Calculated properties

Calculations on orthorhombic SrPtCu (space group Imma) with r²SCAN yield a DOS at E_F with SOC of 0.23 per eV per atom.

Calculations on tetragonal TaNi2Ir (space group P4/mmm) with r²SCAN yield a DOS at E_F with SOC of 0.22 per eV per atom and an atomisation energy per atom including spin-orbit effects of 6.23 eV/atom.

With r2SCAN+rVV10, we obtain for monoclinic Y4Bi2SbAs (space group P2/m) a DOS at E_F with SOC of 0.14 per eV per atom.

Calculations on tetragonal Mg2Ir5B2As (space group P4/mbm) with r²SCAN yield a DOS at E_F with SOC of 0.26 per eV per atom.

With r²SCAN, we obtain for Cu5AuGa2 (space group I4/mmm) a DOS at E_F with SOC of 0.29 per eV per atom.

With r²SCAN, we obtain for monoclinic Cr5SnS8 (space group Cm) a DOS at E_F with SOC of 0.18 per eV per atom.

Calculations on orthorhombic Hf6NbIr5 (space group Cmmm) with r²SCAN yield a DOS at E_F with SOC of 0.53 per eV per atom and an atomisation energy per atom including spin-orbit effects of 7.07 eV/atom.

With r²SCAN, we obtain for tetragonal UNiC2 (space group P4/nmm) a DOS at E_F with SOC of 0.29 per eV per atom.

Calculations on La4Au (space group I4/mmm) with r²SCAN yield a DOS at E_F with SOC of 0.96 per eV per atom.

Calculations on orthorhombic Y4UP5 (space group Immm) with r²SCAN yield a DOS at E_F with SOC of 0.21 per eV per atom.

Calculations on tetragonal Pt3ZnAl2 (space group P4/mmm) with r²SCAN yield a DOS at E_F with SOC of 0.36 per eV per atom and an atomisation energy per atom including spin-orbit effects of 4.88 eV/atom.

Calculations on monoclinic HgCrIrO6 (space group C2) with r²SCAN yield a DOS at E_F with SOC of 0.17 per eV per atom.

With r²SCAN, we obtain for monoclinic SrPtAs2 (space group P2/m) a DOS at E_F with SOC of 0.11 per eV per atom.

Calculations on monoclinic Ti2TaSe6 (space group C2/m) with r2SCAN+rVV10 yield a DOS at E_F with SOC of 0.38 per eV per atom.

Calculations on orthorhombic RuAu5Zn6 (space group Cmmm) with r²SCAN yield a DOS at E_F with SOC of 0.34 per eV per atom.

Calculations on Ca2FeAuN (space group P4/mmm) with r²SCAN yield a DOS at E_F with SOC of 0.74 per eV per atom.